Relaxed structures from a DFT study of the etch step *W + *OH + HBr(g) → *W-Br + H2O(g) (HBr turning OH into H2O; once the site has reacted with 1 HBr) on W(110), with half a layer of O in threefold hollows (2×1)

They can include metastable forms and reference structures, such as a clean host or a free molecule. Learned potentials proposed many of the starting structures, and made any amorphous part.

A slab (BrHO8W64), relaxed in r2SCAN+rVV10 with the first 32 atoms held:
74
Lattice="10.9511 0 0 -3.6504 10.3248 0 0 0 22.5" pbc="T T F"
W 0.913 1.291 6
W 3.65 1.291 6
W 6.388 1.291 6
W 9.126 1.291 6
W 0 3.872 6
W 2.738 3.872 6
W 5.475 3.872 6
W 8.213 3.872 6
W -0.913 6.453 6
W 1.825 6.453 6
W 4.563 6.453 6
W 7.301 6.453 6
W -1.825 9.034 6
W 0.913 9.034 6
W 3.65 9.034 6
W 6.388 9.034 6
W 0 0 8.235
W 2.738 0 8.235
W 5.476 0 8.235
W 8.213 0 8.235
W -0.913 2.581 8.235
W 1.825 2.581 8.235
W 4.563 2.581 8.235
W 7.301 2.581 8.235
W -1.825 5.162 8.235
W 0.913 5.162 8.235
W 3.65 5.162 8.235
W 6.388 5.162 8.235
W -2.738 7.744 8.235
W 0 7.744 8.235
W 2.738 7.744 8.235
W 5.475 7.744 8.235
W 9.106 1.304 10.449
W 8.194 3.88 10.446
W 0.903 1.3 10.495
W 3.633 1.303 10.465
W 6.378 1.299 10.498
W -0.013 3.872 10.485
W 2.719 3.886 10.477
W 5.452 3.889 10.51
W -0.915 6.459 10.488
W 1.814 6.464 10.48
W 4.548 6.464 10.526
W 7.281 6.465 10.451
W -1.834 9.045 10.496
W 0.903 9.043 10.467
W 3.642 9.047 10.501
W 6.373 9.053 10.451
W 9.935 2.669 12.642
W 9.01 5.252 12.646
W 5.374 0.071 12.668
W 10.857 0.094 12.66
W 1.828 2.556 12.72
W 7.309 2.554 12.708
W 4.462 2.666 12.679
W 0.893 5.142 12.726
W 6.431 5.128 12.697
W 3.535 5.197 12.721
W -0.019 7.736 12.701
W 5.488 7.748 12.685
W 2.625 7.822 12.706
W 8.107 7.835 12.655
W -0.892 10.31 12.718
W 4.577 10.298 12.707
O 6.817 0.909 13.85
O -0.551 6.082 13.84
O 1.328 0.905 13.856
O 0.405 3.454 13.867
O 5.918 3.488 13.869
O -1.418 8.661 13.856
O 4.142 8.684 13.876
O 5.161 6.069 14.033
Br 2.339 6.031 14.935
H 5.128 6.04 14.998

A slab (BrHO8W64), relaxed in r2SCAN+rVV10 with the first 32 atoms held:
74
Lattice="10.9511 0 0 -3.6504 10.3248 0 0 0 22.5" pbc="T T F"
W 0.913 1.291 6
W 3.65 1.291 6
W 6.388 1.291 6
W 9.126 1.291 6
W 0 3.872 6
W 2.738 3.872 6
W 5.475 3.872 6
W 8.213 3.872 6
W -0.913 6.453 6
W 1.825 6.453 6
W 4.563 6.453 6
W 7.301 6.453 6
W -1.825 9.034 6
W 0.913 9.034 6
W 3.65 9.034 6
W 6.388 9.034 6
W 0 0 8.235
W 2.738 0 8.235
W 5.476 0 8.235
W 8.213 0 8.235
W -0.913 2.581 8.235
W 1.825 2.581 8.235
W 4.563 2.581 8.235
W 7.301 2.581 8.235
W -1.825 5.162 8.235
W 0.913 5.162 8.235
W 3.65 5.162 8.235
W 6.388 5.162 8.235
W -2.738 7.744 8.235
W 0 7.744 8.235
W 2.738 7.744 8.235
W 5.475 7.744 8.235
W 2.721 3.876 10.448
W 1.806 6.466 10.443
W 0.907 1.298 10.497
W 3.632 1.303 10.454
W 6.378 1.301 10.498
W 9.11 1.302 10.458
W -0.021 3.884 10.502
W 5.465 3.877 10.492
W 8.193 3.888 10.472
W -0.925 6.465 10.511
W 4.566 6.459 10.498
W 7.288 6.465 10.484
W -1.832 9.044 10.507
W 3.641 9.046 10.494
W 6.379 9.046 10.458
W 0.899 9.052 10.46
W 3.512 5.257 12.615
W 2.645 7.821 12.647
W 5.373 0.098 12.662
W 10.856 0.061 12.67
W 1.839 2.536 12.714
W 7.3 2.567 12.713
W 4.465 2.668 12.654
W 9.935 2.662 12.666
W 0.952 5.126 12.693
W 6.379 5.156 12.749
W 9.049 5.2 12.718
W 0.016 7.718 12.698
W 5.457 7.751 12.69
W 8.091 7.834 12.714
W -0.894 10.295 12.71
W 4.582 10.308 12.714
O 6.819 0.912 13.848
O 1.324 0.897 13.856
O 0.427 3.471 13.852
O 5.89 3.46 13.881
O -0.371 6.07 13.855
O -1.352 8.674 13.868
O 4.072 8.663 13.859
O 4.939 6.03 14.039
Br 7.86 5.973 14.941
H 5.031 5.968 14.999

A slab (BrHO8W64), relaxed in r2SCAN+rVV10 with the first 32 atoms held:
74
Lattice="10.9511 0 0 -3.6504 10.3248 0 0 0 22.5" pbc="T T F"
W 0.913 1.291 6
W 3.65 1.291 6
W 6.388 1.291 6
W 9.126 1.291 6
W 0 3.872 6
W 2.738 3.872 6
W 5.475 3.872 6
W 8.213 3.872 6
W -0.913 6.453 6
W 1.825 6.453 6
W 4.563 6.453 6
W 7.301 6.453 6
W -1.825 9.034 6
W 0.913 9.034 6
W 3.65 9.034 6
W 6.388 9.034 6
W 0 0 8.235
W 2.738 0 8.235
W 5.476 0 8.235
W 8.213 0 8.235
W -0.913 2.581 8.235
W 1.825 2.581 8.235
W 4.563 2.581 8.235
W 7.301 2.581 8.235
W -1.825 5.162 8.235
W 0.913 5.162 8.235
W 3.65 5.162 8.235
W 6.388 5.162 8.235
W -2.738 7.744 8.235
W 0 7.744 8.235
W 2.738 7.744 8.235
W 5.475 7.744 8.235
W 9.107 1.297 10.444
W 8.193 3.884 10.449
W 6.371 9.05 10.448
W 0.901 1.293 10.484
W 3.632 1.304 10.477
W 6.366 1.304 10.505
W -0.004 3.878 10.486
W 2.727 3.883 10.489
W 5.457 3.89 10.522
W -0.923 6.464 10.494
W 1.813 6.464 10.464
W 4.556 6.463 10.517
W 7.283 6.472 10.456
W -1.834 9.045 10.498
W 0.899 9.046 10.465
W 3.64 9.041 10.496
W 10.856 0.101 12.646
W 9.928 2.663 12.641
W 9.007 5.259 12.648
W 5.376 0.089 12.676
W 1.802 2.564 12.731
W 4.489 2.612 12.729
W 7.323 2.56 12.693
W 6.415 5.138 12.703
W 0.878 5.152 12.7
W 3.467 5.23 12.718
W 0.016 7.733 12.715
W 2.645 7.799 12.668
W 5.492 7.755 12.686
W 8.117 7.842 12.664
W -0.904 10.308 12.72
W 4.577 10.295 12.706
O 0.35 3.506 13.843
O 1.325 0.877 13.874
O 6.837 0.906 13.855
O 6.016 3.507 13.872
O -0.511 6.081 13.853
O -1.405 8.654 13.86
O 4.092 8.651 13.864
O 5.083 6.093 14.029
Br 3.257 3.518 14.895
H 5.074 6.082 14.994

A slab (Br2H2O8W64), relaxed in r2SCAN+rVV10 with the first 32 atoms held:
76
Lattice="10.9511 0 0 -3.6504 10.3248 0 0 0 22.5" pbc="T T F"
W 0.913 1.291 6
W 3.65 1.291 6
W 6.388 1.291 6
W 9.126 1.291 6
W 0 3.872 6
W 2.738 3.872 6
W 5.475 3.872 6
W 8.213 3.872 6
W -0.913 6.453 6
W 1.825 6.453 6
W 4.563 6.453 6
W 7.301 6.453 6
W -1.825 9.034 6
W 0.913 9.034 6
W 3.65 9.034 6
W 6.388 9.034 6
W 0 0 8.235
W 2.738 0 8.235
W 5.476 0 8.235
W 8.213 0 8.235
W -0.913 2.581 8.235
W 1.825 2.581 8.235
W 4.563 2.581 8.235
W 7.301 2.581 8.235
W -1.825 5.162 8.235
W 0.913 5.162 8.235
W 3.65 5.162 8.235
W 6.388 5.162 8.235
W -2.738 7.744 8.235
W 0 7.744 8.235
W 2.738 7.744 8.235
W 5.475 7.744 8.235
W 8.194 3.886 10.449
W 7.282 6.459 10.446
W 6.373 9.049 10.445
W 0.905 1.302 10.494
W 3.638 1.3 10.466
W 6.379 1.305 10.503
W 9.108 1.307 10.452
W -0.009 3.879 10.495
W 2.723 3.884 10.466
W 5.468 3.883 10.503
W -0.925 6.453 10.483
W 1.804 6.47 10.471
W 4.544 6.467 10.511
W -1.828 9.04 10.492
W 0.904 9.045 10.488
W 3.633 9.047 10.517
W 9.023 5.26 12.644
W 5.349 0.099 12.707
W 10.844 0.087 12.651
W 1.843 2.561 12.724
W 4.467 2.644 12.675
W 7.315 2.558 12.707
W 9.939 2.67 12.658
W 0.922 5.136 12.72
W 6.414 5.132 12.713
W 3.511 5.257 12.653
W -0.019 7.733 12.729
W 5.507 7.733 12.672
W 2.669 7.771 12.736
W 8.107 7.83 12.653
W -0.934 10.32 12.705
W 4.577 10.306 12.697
O -1.467 8.672 13.847
O 1.31 0.92 13.853
O 6.877 0.943 13.865
O 0.406 3.484 13.853
O 5.898 3.488 13.857
O -0.498 6.032 13.867
O 4.216 8.665 13.912
O 5.047 6.029 14.022
Br 1.428 8.624 14.883
H 5.059 6.185 14.997
H 4.464 8.343 15.429
Br 4.852 7.66 16.7

A slab (Br2H2O8W64), relaxed in r2SCAN+rVV10 with the first 32 atoms held:
76
Lattice="10.9511 0 0 -3.6504 10.3248 0 0 0 22.5" pbc="T T F"
W 0.913 1.291 6
W 3.65 1.291 6
W 6.388 1.291 6
W 9.126 1.291 6
W 0 3.872 6
W 2.738 3.872 6
W 5.475 3.872 6
W 8.213 3.872 6
W -0.913 6.453 6
W 1.825 6.453 6
W 4.563 6.453 6
W 7.301 6.453 6
W -1.825 9.034 6
W 0.913 9.034 6
W 3.65 9.034 6
W 6.388 9.034 6
W 0 0 8.235
W 2.738 0 8.235
W 5.476 0 8.235
W 8.213 0 8.235
W -0.913 2.581 8.235
W 1.825 2.581 8.235
W 4.563 2.581 8.235
W 7.301 2.581 8.235
W -1.825 5.162 8.235
W 0.913 5.162 8.235
W 3.65 5.162 8.235
W 6.388 5.162 8.235
W -2.738 7.744 8.235
W 0 7.744 8.235
W 2.738 7.744 8.235
W 5.475 7.744 8.235
W 9.114 1.293 10.444
W 8.197 3.885 10.449
W 1.815 6.458 10.444
W 0.901 1.292 10.488
W 3.632 1.311 10.467
W 6.365 1.307 10.501
W -0.01 3.879 10.486
W 2.727 3.881 10.471
W 5.461 3.885 10.515
W -0.93 6.468 10.501
W 4.551 6.456 10.509
W 7.279 6.476 10.478
W -1.834 9.045 10.511
W 0.9 9.047 10.455
W 3.649 9.036 10.489
W 6.375 9.045 10.467
W 9.931 2.651 12.646
W 8.195 0.004 12.689
W 5.369 0.097 12.661
W 10.838 0.093 12.678
W 1.806 2.567 12.721
W 4.489 2.626 12.727
W 7.324 2.574 12.691
W 0.88 5.147 12.686
W 6.377 5.147 12.704
W 3.467 5.23 12.678
W 9.014 5.238 12.674
W 0.038 7.728 12.691
W 2.649 7.799 12.651
W 5.484 7.808 12.738
W 8.151 7.832 12.724
W -0.905 10.31 12.702
O 6.818 0.924 13.849
O 0.35 3.496 13.84
O 1.361 0.909 13.867
O 6.011 3.495 13.878
H 7.805 5.939 13.874
O -0.46 6.07 13.858
O -1.27 8.673 13.875
O 4.008 8.688 13.851
O 5.032 6.08 14.014
Br 3.254 3.496 14.902
Br 6.903 8.578 14.947
H 5.044 6.084 14.981

A slab (Br2H2O8W64), relaxed in r2SCAN+rVV10 with the first 32 atoms held:
76
Lattice="10.9511 0 0 -3.6504 10.3248 0 0 0 22.5" pbc="T T F"
W 0.913 1.291 6
W 3.65 1.291 6
W 6.388 1.291 6
W 9.126 1.291 6
W 0 3.872 6
W 2.738 3.872 6
W 5.475 3.872 6
W 8.213 3.872 6
W -0.913 6.453 6
W 1.825 6.453 6
W 4.563 6.453 6
W 7.301 6.453 6
W -1.825 9.034 6
W 0.913 9.034 6
W 3.65 9.034 6
W 6.388 9.034 6
W 0 0 8.235
W 2.738 0 8.235
W 5.476 0 8.235
W 8.213 0 8.235
W -0.913 2.581 8.235
W 1.825 2.581 8.235
W 4.563 2.581 8.235
W 7.301 2.581 8.235
W -1.825 5.162 8.235
W 0.913 5.162 8.235
W 3.65 5.162 8.235
W 6.388 5.162 8.235
W -2.738 7.744 8.235
W 0 7.744 8.235
W 2.738 7.744 8.235
W 5.475 7.744 8.235
W 9.109 1.304 10.44
W 8.195 3.889 10.436
W 7.284 6.467 10.44
W 6.37 9.05 10.437
W 0.9 1.292 10.483
W 3.637 1.299 10.476
W 6.374 1.311 10.503
W -0.001 3.875 10.485
W 2.734 3.877 10.488
W 5.457 3.891 10.52
W -0.924 6.458 10.475
W 1.815 6.464 10.482
W 4.547 6.462 10.529
W -1.827 9.043 10.488
W 0.906 9.046 10.484
W 3.634 9.045 10.513
W 10.845 0.105 12.637
W 9.937 2.685 12.634
W 9.013 5.273 12.628
W 8.107 7.844 12.642
W 2.705 0.002 12.701
W 5.35 0.093 12.722
W 1.81 2.575 12.741
W 4.492 2.592 12.732
W 7.328 2.554 12.682
W 0.851 5.149 12.687
W 6.421 5.128 12.695
W -0.031 7.744 12.728
W 5.51 7.746 12.67
W 2.668 7.78 12.736
W 4.571 10.289 12.691
W 3.477 5.222 12.775
O -1.472 8.675 13.845
O 1.302 0.883 13.869
O 6.893 0.941 13.863
O 0.361 3.485 13.856
O 6.023 3.5 13.866
O -0.51 6.05 13.872
H 2.439 6.166 13.933
O 4.226 8.662 13.885
O 5.123 6.074 14.042
Br 3.286 3.405 14.908
Br 1.431 8.722 14.878
H 5.126 6.08 15.008

A slab (Br2H2O8W64), relaxed in r2SCAN+rVV10 with the first 32 atoms held:
76
Lattice="10.9511 0 0 -3.6504 10.3248 0 0 0 22.5" pbc="T T F"
W 0.913 1.291 6
W 3.65 1.291 6
W 6.388 1.291 6
W 9.126 1.291 6
W 0 3.872 6
W 2.738 3.872 6
W 5.475 3.872 6
W 8.213 3.872 6
W -0.913 6.453 6
W 1.825 6.453 6
W 4.563 6.453 6
W 7.301 6.453 6
W -1.825 9.034 6
W 0.913 9.034 6
W 3.65 9.034 6
W 6.388 9.034 6
W 0 0 8.235
W 2.738 0 8.235
W 5.476 0 8.235
W 8.213 0 8.235
W -0.913 2.581 8.235
W 1.825 2.581 8.235
W 4.563 2.581 8.235
W 7.301 2.581 8.235
W -1.825 5.162 8.235
W 0.913 5.162 8.235
W 3.65 5.162 8.235
W 6.388 5.162 8.235
W -2.738 7.744 8.235
W 0 7.744 8.235
W 2.738 7.744 8.235
W 5.475 7.744 8.235
W 9.109 1.295 10.443
W 1.81 6.467 10.438
W 0.906 1.293 10.489
W 3.635 1.301 10.478
W 6.368 1.302 10.506
W -0.008 3.879 10.482
W 2.728 3.87 10.472
W 5.464 3.878 10.515
W 8.185 3.889 10.458
W -0.921 6.463 10.498
W 4.568 6.462 10.506
W 7.282 6.47 10.465
W -1.829 9.046 10.499
W 0.908 9.045 10.467
W 3.65 9.037 10.501
W 6.371 9.052 10.455
W 9.929 2.654 12.634
W 3.456 5.185 12.594
W 8.148 7.86 12.645
W 5.383 0.081 12.671
W 10.869 0.106 12.656
W 1.809 2.544 12.731
W 7.32 2.569 12.679
W 0.877 5.136 12.679
W 6.406 5.189 12.749
W 8.993 5.251 12.677
W 0.054 7.727 12.711
W 2.705 7.749 12.678
W 5.503 7.737 12.714
W -0.885 10.311 12.727
W 4.588 10.298 12.711
W 4.493 2.619 12.75
O 6.837 0.912 13.847
O 0.358 3.491 13.834
O -0.473 6.091 13.839
O -1.379 8.641 13.849
O 1.34 0.868 13.893
O 6.03 3.508 13.898
O 4.083 8.671 13.869
O 5.799 6.401 14.353
Br 3.313 3.69 14.883
H 5.013 6.223 14.89
H 7.205 3.999 15.613
Br 8.463 4.617 15.909

A slab (Br2O7W64), relaxed in r2SCAN+rVV10 with the first 32 atoms held:
73
Lattice="10.9511 0 0 -3.6504 10.3248 0 0 0 22.5" pbc="T T F"
W 0.913 1.291 6
W 3.65 1.291 6
W 6.388 1.291 6
W 9.126 1.291 6
W 0 3.872 6
W 2.738 3.872 6
W 5.475 3.872 6
W 8.213 3.872 6
W -0.913 6.453 6
W 1.825 6.453 6
W 4.563 6.453 6
W 7.301 6.453 6
W -1.825 9.034 6
W 0.913 9.034 6
W 3.65 9.034 6
W 6.388 9.034 6
W 0 0 8.235
W 2.738 0 8.235
W 5.476 0 8.235
W 8.213 0 8.235
W -0.913 2.581 8.235
W 1.825 2.581 8.235
W 4.563 2.581 8.235
W 7.301 2.581 8.235
W -1.825 5.162 8.235
W 0.913 5.162 8.235
W 3.65 5.162 8.235
W 6.388 5.162 8.235
W -2.738 7.744 8.235
W 0 7.744 8.235
W 2.738 7.744 8.235
W 5.475 7.744 8.235
W 9.114 1.298 10.446
W 1.811 6.463 10.448
W 0.902 1.29 10.485
W 3.634 1.303 10.466
W 6.373 1.299 10.503
W -0.02 3.888 10.496
W 2.726 3.869 10.469
W 5.457 3.869 10.484
W 8.19 3.891 10.47
W -0.928 6.47 10.52
W 4.555 6.461 10.479
W 7.286 6.466 10.469
W 0.909 9.044 10.47
W 3.643 9.038 10.499
W 6.372 9.039 10.466
W -1.826 9.051 10.496
W 9.945 2.677 12.65
W 3.514 5.209 12.618
W 5.469 7.741 12.648
W 8.258 0.003 12.705
W 5.391 0.081 12.671
W 10.886 0.11 12.655
W 1.819 2.559 12.736
W 4.505 2.613 12.719
W 7.334 2.565 12.687
W 0.892 5.156 12.682
W 6.313 5.161 12.682
W 9.027 5.228 12.721
W 0.039 7.729 12.711
W 2.714 7.739 12.694
W 8.111 7.864 12.674
W -0.888 10.304 12.718
O 6.841 0.898 13.848
O 0.373 3.501 13.846
O 4.115 8.674 13.844
O 1.349 0.872 13.893
O 6.009 3.478 13.856
O -0.418 6.076 13.868
O -1.339 8.673 13.865
Br 3.296 3.614 14.838
Br 7.634 6.151 14.827

A slab (Br2O7W64), relaxed in r2SCAN+rVV10 with the first 32 atoms held:
73
Lattice="10.9511 0 0 -3.6504 10.3248 0 0 0 22.5" pbc="T T F"
W 0.913 1.291 6
W 3.65 1.291 6
W 6.388 1.291 6
W 9.126 1.291 6
W 0 3.872 6
W 2.738 3.872 6
W 5.475 3.872 6
W 8.213 3.872 6
W -0.913 6.453 6
W 1.825 6.453 6
W 4.563 6.453 6
W 7.301 6.453 6
W -1.825 9.034 6
W 0.913 9.034 6
W 3.65 9.034 6
W 6.388 9.034 6
W 0 0 8.235
W 2.738 0 8.235
W 5.476 0 8.235
W 8.213 0 8.235
W -0.913 2.581 8.235
W 1.825 2.581 8.235
W 4.563 2.581 8.235
W 7.301 2.581 8.235
W -1.825 5.162 8.235
W 0.913 5.162 8.235
W 3.65 5.162 8.235
W 6.388 5.162 8.235
W -2.738 7.744 8.235
W 0 7.744 8.235
W 2.738 7.744 8.235
W 5.475 7.744 8.235
W 9.115 1.294 10.449
W 1.813 6.457 10.438
W 0.903 1.291 10.492
W 3.636 1.309 10.475
W 6.371 1.308 10.504
W -0.001 3.874 10.486
W 2.73 3.874 10.47
W 5.465 3.885 10.507
W 8.196 3.889 10.456
W -0.928 6.47 10.5
W 4.549 6.459 10.477
W 7.278 6.473 10.464
W -1.837 9.046 10.516
W 0.904 9.041 10.46
W 3.642 9.038 10.489
W 6.372 9.037 10.496
W 9.948 2.643 12.65
W 3.505 5.21 12.616
W 9.004 5.274 12.648
W 8.205 0.025 12.691
W 5.372 0.081 12.655
W 10.845 0.127 12.701
W 1.823 2.561 12.738
W 4.503 2.623 12.741
W 7.342 2.58 12.693
W 0.89 5.144 12.686
W 6.356 5.173 12.695
W 0.057 7.728 12.694
W 2.711 7.748 12.676
W 5.474 7.74 12.686
W 8.152 7.773 12.727
W -0.894 10.305 12.713
O 6.805 0.93 13.848
O 0.353 3.503 13.839
O -0.486 6.065 13.84
O 4.039 8.707 13.824
O 1.391 0.906 13.901
O 6.014 3.553 13.855
O -1.285 8.653 13.858
Br 3.299 3.616 14.858
Br 6.882 8.562 14.86

A slab (Br2O7W64), relaxed in r2SCAN+rVV10 with the first 32 atoms held:
73
Lattice="10.9511 0 0 -3.6504 10.3248 0 0 0 22.5" pbc="T T F"
W 0.913 1.291 6
W 3.65 1.291 6
W 6.388 1.291 6
W 9.126 1.291 6
W 0 3.872 6
W 2.738 3.872 6
W 5.476 3.872 6
W 8.213 3.872 6
W -0.913 6.453 6
W 1.825 6.453 6
W 4.563 6.453 6
W 7.301 6.453 6
W -1.825 9.034 6
W 0.913 9.034 6
W 3.65 9.034 6
W 6.388 9.034 6
W 0 0 8.235
W 2.738 0 8.235
W 5.476 0 8.235
W 8.213 0 8.235
W -0.913 2.581 8.235
W 1.825 2.581 8.235
W 4.563 2.581 8.235
W 7.301 2.581 8.235
W -1.825 5.162 8.235
W 0.913 5.162 8.235
W 3.65 5.162 8.235
W 6.388 5.162 8.235
W -2.738 7.744 8.235
W 0 7.744 8.235
W 2.738 7.744 8.235
W 5.476 7.744 8.235
W 9.112 1.296 10.441
W 1.812 6.462 10.445
W 0.904 1.291 10.485
W 3.636 1.306 10.473
W 6.372 1.3 10.504
W -0.008 3.88 10.487
W 2.727 3.869 10.477
W 5.464 3.871 10.5
W 8.187 3.889 10.456
W -0.925 6.473 10.5
W 4.56 6.457 10.492
W 7.283 6.47 10.458
W -1.824 9.05 10.498
W 0.909 9.04 10.471
W 3.647 9.033 10.498
W 6.372 9.038 10.472
W 10.883 0.126 12.645
W 9.953 2.657 12.641
W 3.501 5.206 12.61
W 9.039 5.248 12.641
W 5.39 0.078 12.664
W 1.827 2.556 12.742
W 4.514 2.619 12.735
W 7.338 2.576 12.688
W 0.896 5.147 12.692
W 6.401 5.166 12.719
W 0.038 7.725 12.712
W 2.718 7.737 12.694
W 5.481 7.73 12.677
W 8.125 7.822 12.682
W -0.889 10.294 12.723
W 4.601 10.316 12.703
O 6.849 0.915 13.839
O 0.367 3.502 13.84
O -0.498 6.062 13.849
O 4.087 8.692 13.847
O 1.357 0.863 13.895
O 6.026 3.502 13.872
O -1.353 8.649 13.869
Br 3.303 3.611 14.85
Br 6.637 6.826 14.909

A slab (Br2O7W64), relaxed in r2SCAN+rVV10 with the first 32 atoms held:
73
Lattice="10.9511 0 0 -3.6504 10.3248 0 0 0 22.5" pbc="T T F"
W 0.913 1.291 6
W 3.65 1.291 6
W 6.388 1.291 6
W 9.126 1.291 6
W 0 3.872 6
W 2.738 3.872 6
W 5.475 3.872 6
W 8.213 3.872 6
W -0.913 6.453 6
W 1.825 6.453 6
W 4.563 6.453 6
W 7.301 6.453 6
W -1.825 9.034 6
W 0.913 9.034 6
W 3.65 9.034 6
W 6.388 9.034 6
W 0 0 8.235
W 2.738 0 8.235
W 5.476 0 8.235
W 8.213 0 8.235
W -0.913 2.581 8.235
W 1.825 2.581 8.235
W 4.563 2.581 8.235
W 7.301 2.581 8.235
W -1.825 5.162 8.235
W 0.913 5.162 8.235
W 3.65 5.162 8.235
W 6.388 5.162 8.235
W -2.738 7.744 8.235
W 0 7.744 8.235
W 2.738 7.744 8.235
W 5.475 7.744 8.235
W 0.905 1.298 10.497
W 3.635 1.296 10.45
W 6.383 1.297 10.5
W 9.109 1.314 10.455
W -0.026 3.884 10.503
W 2.717 3.871 10.457
W 5.455 3.868 10.469
W 8.188 3.89 10.477
W -0.92 6.462 10.518
W 1.811 6.465 10.464
W 4.552 6.465 10.478
W 7.287 6.46 10.464
W -1.826 9.048 10.498
W 0.911 9.039 10.471
W 6.374 9.047 10.467
W 3.643 9.054 10.495
W 3.598 5.184 12.599
W 5.464 7.745 12.625
W 8.245 0.012 12.7
W 5.386 0.059 12.666
W 10.875 0.098 12.665
W 1.838 2.54 12.709
W 7.31 2.564 12.714
W 4.476 2.653 12.651
W 9.942 2.688 12.662
W 0.912 5.145 12.724
W 6.305 5.172 12.693
W 9.039 5.223 12.729
W 0.001 7.73 12.706
W 2.676 7.776 12.717
W 8.095 7.855 12.673
W -0.882 10.297 12.713
O 4.175 8.688 13.847
O 1.341 0.9 13.864
O 6.812 0.899 13.851
O 0.44 3.449 13.871
O 5.892 3.464 13.865
O -0.446 6.084 13.869
O -1.361 8.68 13.868
Br 7.635 6.102 14.828
Br 2.571 5.981 14.856

A slab (Br2O7W64), relaxed in r2SCAN+rVV10 with the first 32 atoms held:
73
Lattice="10.9511 0 0 -3.6504 10.3248 0 0 0 22.5" pbc="T T F"
W 0.913 1.291 6
W 3.65 1.291 6
W 6.388 1.291 6
W 9.126 1.291 6
W 0 3.872 6
W 2.738 3.872 6
W 5.475 3.872 6
W 8.213 3.872 6
W -0.913 6.453 6
W 1.825 6.453 6
W 4.563 6.453 6
W 7.301 6.453 6
W -1.825 9.034 6
W 0.913 9.034 6
W 3.65 9.034 6
W 6.388 9.034 6
W 0 0 8.235
W 2.738 0 8.235
W 5.476 0 8.235
W 8.213 0 8.235
W -0.913 2.581 8.235
W 1.825 2.581 8.235
W 4.563 2.581 8.235
W 7.301 2.581 8.235
W -1.825 5.162 8.235
W 0.913 5.162 8.235
W 3.65 5.162 8.235
W 6.388 5.162 8.235
W -2.738 7.744 8.235
W 0 7.744 8.235
W 2.738 7.744 8.235
W 5.475 7.744 8.235
W 9.114 1.309 10.444
W 6.375 9.049 10.45
W 0.908 1.301 10.493
W 3.636 1.296 10.464
W 6.379 1.304 10.496
W -0.007 3.881 10.494
W 2.724 3.878 10.467
W 5.465 3.882 10.502
W 8.19 3.892 10.455
W -0.924 6.454 10.485
W 1.809 6.466 10.468
W 4.549 6.463 10.507
W 7.277 6.458 10.455
W -1.827 9.038 10.496
W 0.906 9.041 10.488
W 3.637 9.044 10.505
W 10.854 0.098 12.646
W 3.522 5.259 12.649
W 5.344 0.093 12.702
W 1.84 2.552 12.726
W 4.472 2.632 12.665
W 7.326 2.553 12.696
W 9.948 2.67 12.654
W 0.926 5.133 12.717
W 6.405 5.126 12.748
W 9.02 5.265 12.651
W -0.014 7.731 12.728
W 5.486 7.722 12.678
W 2.698 7.76 12.732
W 8.107 7.821 12.656
W -0.929 10.312 12.709
W 4.588 10.316 12.679
O 6.871 0.936 13.839
O 5.913 3.411 13.849
O -1.464 8.662 13.848
O 4.191 8.728 13.834
O 1.318 0.914 13.86
O 0.409 3.484 13.855
O -0.494 6.024 13.864
Br 5.054 6.008 14.801
Br 1.448 8.601 14.878

A slab (Br2O7W64), relaxed in r2SCAN+rVV10 with the first 32 atoms held:
73
Lattice="10.9511 0 0 -3.6504 10.3248 0 0 0 22.5" pbc="T T F"
W 0.913 1.291 6
W 3.65 1.291 6
W 6.388 1.291 6
W 9.126 1.291 6
W 0 3.872 6
W 2.738 3.872 6
W 5.475 3.872 6
W 8.213 3.872 6
W -0.913 6.453 6
W 1.825 6.453 6
W 4.563 6.453 6
W 7.301 6.453 6
W -1.825 9.034 6
W 0.913 9.034 6
W 3.65 9.034 6
W 6.388 9.034 6
W 0 0 8.235
W 2.738 0 8.235
W 5.476 0 8.235
W 8.213 0 8.235
W -0.913 2.581 8.235
W 1.825 2.581 8.235
W 4.563 2.581 8.235
W 7.301 2.581 8.235
W -1.825 5.162 8.235
W 0.913 5.162 8.235
W 3.65 5.162 8.235
W 6.388 5.162 8.235
W -2.738 7.744 8.235
W 0 7.744 8.235
W 2.738 7.744 8.235
W 5.475 7.744 8.235
W 9.11 1.302 10.445
W 8.192 3.89 10.447
W 7.286 6.463 10.439
W 0.901 1.29 10.484
W 3.64 1.3 10.48
W 6.374 1.31 10.509
W -0.003 3.877 10.487
W 2.73 3.873 10.479
W 5.466 3.88 10.503
W -0.922 6.458 10.483
W 1.809 6.468 10.466
W 4.549 6.464 10.487
W -1.824 9.042 10.494
W 0.91 9.043 10.496
W 3.625 9.046 10.515
W 6.371 9.038 10.457
W 10.868 0.115 12.638
W 9.943 2.674 12.642
W 3.503 5.217 12.64
W 9.014 5.268 12.631
W 5.512 7.721 12.628
W 5.358 0.098 12.73
W 1.816 2.566 12.744
W 4.505 2.592 12.738
W 7.34 2.565 12.69
W 0.879 5.156 12.694
W 6.37 5.158 12.691
W -0.003 7.74 12.734
W 8.119 7.831 12.658
W -0.934 10.322 12.715
W 4.593 10.321 12.686
W 2.758 7.699 12.754
O 0.359 3.505 13.842
O 4.255 8.668 13.849
O 1.328 0.883 13.895
O 6.89 0.942 13.868
O 6.011 3.534 13.854
O -0.511 6.038 13.86
O -1.452 8.666 13.854
Br 3.296 3.597 14.843
Br 1.481 8.617 14.851
